Calculated properties

1. Al(C2H5)2I(ads) → Al(C2H5)I(ads) + C2H5(ads) on Al-terminated ZrAl3-type ZrAl3(110): harmonic transition-state theory on r2SCAN+rVV10//rev-vdW-DF2 (remark: the same calculation in rev-vdW-DF2 missed its lab check on barriers; no saddle, as the path falls straight to the products; a reactant or product has no intact minimum; further bonds break past the saddle) log10 of the reverse rate coefficient in s⁻¹ per surface site at 300 °C, for unit coverages of the reacting species 10.7
2. the reaction Ru(PhEt)(chd)* → Ru(cyclo[CH2CHCHCHCHCH])(PhEt)* + H* on Ru(10-15), PhEt: ethylbenzene, chd: 1,3-cyclohexadiene: harmonic transition-state theory on optB88-vdW//rev-vdW-DF2 (remark: the same calculation in rev-vdW-DF2 missed its lab check on barriers; an adsorbate's ring lies on the surface, and has nearly left its metal) log10 of the reverse rate coefficient in s⁻¹ per surface site at 300 °C, for unit coverages of the reacting species 7.0
3. the reaction MoCl5* → MoCl4* + Cl* on Si-terminated tetragonal MoSi2(112) precovered with 19.4 Mo per nm², 1.24 nm² cell: harmonic transition-state theory on RPBE//rev-vdW-DF2 (remark: an adsorbed state may be short-lived; it may split as it lands; the surface itself rearranges; the layer rearranges into a lower form than its reference; the saddle has no imaginary mode on a rigid slab; further bonds break past the saddle) log10 of the reverse rate coefficient in s⁻¹ per surface site at 300 °C, for unit coverages of the reacting species -7.0
4. decomposition of surface-bound HCOOH to surface-bound CHOH and O on Mo(110) with 2.7 coadsorbed CH2CHCH2 per nm², 1.12 nm² cell: harmonic transition-state theory on r2SCAN+rVV10//rev-vdW-DF2 (remark: the same calculation in rev-vdW-DF2 missed its lab check on clean surfaces' barriers; an adsorbed state may be short-lived) log10 of the reverse rate coefficient in s⁻¹ per surface site at 300 °C, for unit coverages of the reacting species -3.0
5. SiHCl3* → SiHCl2* + Cl* on the Ni-terminated δ-Ni2Si(100) surface (b < a < c setting) with 13.4 Si/nm² preadsorbed, 1.05 nm² cell: harmonic transition-state theory on rev-vdW-DF2 (remark: this method missed its lab check on clean surfaces' barriers; the surface itself rearranges) log10 of the reverse rate coefficient in s⁻¹ per surface site at 300 °C, for unit coverages of the reacting species -4.0
6. CH3C* → CH2C* + H* on Al/Cu-terminated θ-CuAl2(101): harmonic transition-state theory on RPBE//rev-vdW-DF2 (remark: the surface itself rearranges) log10 of the reverse rate coefficient in s⁻¹ per surface site at 300 °C, for unit coverages of the reacting species 4.6
7. dissociation of Ta(NH)I4* into Ta(NH)I3* and I* on N-terminated ε-TaN(10-11): harmonic transition-state theory on rev-vdW-DF2 (remark: this method missed its lab check on barriers; a pose with a barely broken bond is lower) log10 of the reverse rate coefficient in s⁻¹ per surface site at 300 °C, for unit coverages of the reacting species 8.5
8. reaction Ni(Cp)* → Ni(cyclo[CCHCHCHCH])* + H* on Al/Ni-terminated NiAl(110) precovered with 3.2 I per nm², 0.94 nm² cell: harmonic transition-state theory on rev-vdW-DF2 (remark: this method missed its lab check on clean surfaces' barriers; an adsorbate's ring lies on the surface, and has nearly left its metal; the barrier may be too high, as the path starts above the reactants' lowest state) log10 of the reverse rate coefficient in s⁻¹ per surface site at 300 °C, for unit coverages of the reacting species 4.3
9. the reaction Al(C2H5)3* + RuCl4* → Al(C2H5)3Cl* + RuCl3* on Al/Ru-terminated RuAl(110): harmonic transition-state theory on RPBE//rev-vdW-DF2 (remark: a bond is so stretched that an adsorbate may be little more than its pieces; close to its periodic image, so may depend on the cell's size; the path's real top is probably higher; only an estimate, as no saddle converged; further bonds break past the saddle) log10 of the reverse rate coefficient in s⁻¹ per surface site at 300 °C, for unit coverages of the reacting species -0.5
10. CpIr(COD)* + O* -> CpIr(cyclo[CCH2CH2CHCHCH2CH2CH])* + OH* on iridium(211), cod: 1,5-cyclooctadiene: harmonic transition-state theory on RPBE//rev-vdW-DF2 (remark: the barrier may be far too high, as the path may not begin at the reactant's lowest pose) log10 of the reverse rate coefficient in s⁻¹ per surface site at 300 °C, for unit coverages of the reacting species -13.4
11. dissociation of adsorbed HI into H and I on the mixed Al/Rh-terminated (110) surface of RhAl at a P precoverage of 7.9 per nm², 1.01 nm² cell: harmonic transition-state theory on RPBE//rev-vdW-DF2 (remark: the surface itself rearranges; the layer rearranges into a lower form than its reference; the layer has a lower arrangement that the search missed; the search may have missed a lower arrangement of the layer; the products may have a lower form, or attract; no saddle, as the path falls straight to the products; may be too fast, as any rise to the separated fragments isn't counted; a reactant or product has no intact minimum) log10 of the reverse rate coefficient in s⁻¹ per surface site at 300 °C, for unit coverages of the reacting species 9.9
12. reaction Ni(dmap)2* → Ni(dmap)* + dmap* on Ni/Si-terminated NiSi(111) precovered with 13.0 Si per nm², 1.54 nm² cell, dmap: 1-dimethylamino-2-propoxide: harmonic transition-state theory on rev-vdW-DF2 (remark: this method missed its lab check on clean surfaces' barriers; the surface itself rearranges; the search may have missed a lower arrangement of the layer) log10 of the reverse rate coefficient in s⁻¹ per surface site at 300 °C, for unit coverages of the reacting species -18.6
13. SiH2Cl2* → SiHCl2* + H* on O-precovered, Si-terminated tetragonal WSi2(112) (14.5 O/nm²), 1.24 nm² cell: harmonic transition-state theory on optB88-vdW//rev-vdW-DF2 (remark: the same calculation in rev-vdW-DF2 missed its lab check on clean surfaces' barriers; the surface itself rearranges; the layer rearranges into a higher form than its reference, and a lower one may exist; an adsorbed state may be short-lived; the layer rearranges into a lower form than its reference; the layer has a lower arrangement that the search missed; the barrier may be too high, as the path starts above the reactants' lowest state; may include a further rebuilding of the surface) log10 of the reverse rate coefficient in s⁻¹ per surface site at 300 °C, for unit coverages of the reacting species -4.0
14. the reaction Rh(CF3C(O)CC(CF3)O)* → Rh* + CF3C(O)CC(CF3)O* on Rh(100): harmonic transition-state theory on r2SCAN+rVV10//rev-vdW-DF2 (remark: the same calculation in rev-vdW-DF2 missed its lab check on barriers) log10 of the reverse rate coefficient in s⁻¹ per surface site at 300 °C, for unit coverages of the reacting species 4.4
15. reaction Cu(hfac)(cod)* + O* → Cu(cod)* + CF3C(O)2CHC(CF3)O* on Cu(111), cod: 1,5-cyclooctadiene, hfac: hexafluoroacetylacetonate: harmonic transition-state theory on rev-vdW-DF2 (remark: this method missed its lab check on barriers; the saddle is only one stage's, and another may be higher; DFT didn't follow the whole path) log10 of the reverse rate coefficient in s⁻¹ per surface site at 300 °C, for unit coverages of the reacting species 11.9
16. the reaction Si3H8* → SiH3SiH2* + SiH3* on Si-terminated NiSi2(111) precovered with 1.7 PF3 per nm², 1.15 nm² cell: harmonic transition-state theory on rev-vdW-DF2 (remark: this method missed its lab check on clean surfaces' barriers; an adsorbed state may be short-lived; only an estimate, as no saddle converged) log10 of the reverse rate coefficient in s⁻¹ per surface site at 300 °C, for unit coverages of the reacting species -4.9